[HSE06] a Si dangling bond (backed by two O and one Si) near the interface of SiO2 on Si(001) (model 2), 0.9 Å into the amorphous SiO2 from interface 1, total charge +1, reaction: Si-H → bare Si + H on a nearby anion (remark: one path at one site in one model; this method missed its lab check): energy of the transition state relative to the neutral passivated site alone and a hole at the valence edge of Si = 2.48 eV, energy of the final state relative to the neutral passivated site alone and a hole at the valence edge of Si = 2.30 eV